Calculated properties

CH3O on Rh(211) at an initial Cp coverage of 1.7 nm⁻², in-plane cell area 1.78 nm² by rev-vdW-DF2 (remark: the search may have missed a lower arrangement of the layer) -> closest O(ads)–Rh(surf) contact 2.07 Å, C-H bond length of the adsorbed species 1.10 Å, C-O bond length of the adsorbed species 1.43 Å